DFT results

Within r2SCAN, a (11-1) slab of HfGe2O6 (C2/c) (terminated by O over Ge, from the bulk band edges) is found to have an electron affinity of 3.89 eV.

A (110) slab of Ca2HfO4 (Pbam) (terminated by Ca over O) was studied in r2SCAN, where its γ_surf equals 1.39 J/m².